Computed values

formula & symmetry & system & theory & result \\
\hline
Sr5Co2Fe2O11 & I4/mmm & (001) surface plane & learned potential, on a structure that it relaxed and DFT didn't & MLIP adsorption energy of H (MLIP-relaxed structure, no DFT relaxation) -1.27 eV; MLIP adsorption energy of O (MLIP-relaxed structure, no DFT relaxation) 2.72 eV; OH adsorption energy from a machine learning potential (structure relaxed with that potential, not DFT) 1.3 eV; OOH adsorption energy from a machine learning potential (structure relaxed with that potential, not DFT) 4.39 eV \\
tribarium tungstate & P21/c & (010) surface plane & learned potential, on a structure that it relaxed and DFT didn't & MLIP adsorption energy of H (MLIP-relaxed structure, no DFT relaxation) 0.61 eV \\